Simulation summary

Calculations on Cs$_{3}$Tl$_{5}$ intermetallic (No. 160) with r²SCAN+rVV10, from the Fermi surface yield a mean plasma frequency of 1.54 eV.
With r²SCAN, from the Fermi surface, we obtain for Lu$_{2}$Ir$_{2}$Te (lutetium iridium telluride) (No. 166) a mean plasma frequency of 2.24 eV.
Calculations on NiBi6Br (C2/m) with r²SCAN+rVV10, from the Fermi surface yield a mean plasma frequency of 2.38 eV.
Calculations on RaSr intermetallic (No. 221) with r²SCAN, from the Fermi surface yield a mean plasma frequency of 2.30 eV.
Calculations on Ba$_{3}$SnN (barium tin nitride) (No. 62) with r²SCAN+rVV10, from the Fermi surface yield a mean plasma frequency of 2.10 eV.
With r²SCAN, from the Fermi surface, we obtain for Cu3Au-type MnPt$_{3}$ a mean plasma frequency of 6.19 eV.
With r²SCAN, from the Fermi surface, we obtain for Sc$_{3}$Ir intermetallic (No. 62) a mean plasma frequency of 1.77 eV.
With r²SCAN, from the Fermi surface, we obtain for ScOs (Pm-3m) a mean plasma frequency of 8.16 eV.
With r²SCAN, from the Fermi surface, we obtain for As2 Ge1 Ru3 Sc3 (No. 189) a mean plasma frequency of 3.69 eV.
With r²SCAN, from the Fermi surface, we obtain for Pd$_{3}$TlPbS$_{2}$ (palladium thallium lead sulfide) (No. 166) a mean plasma frequency of 2.64 eV.
With r²SCAN, from the Fermi surface, we obtain for Zr5Sb3 (P63/mcm) a mean plasma frequency of 2.47 eV.
Calculations on Hf$_{2}$Pb intermetallic (No. 139) with PBEsol, from the Fermi surface yield a mean plasma frequency of 4.67 eV.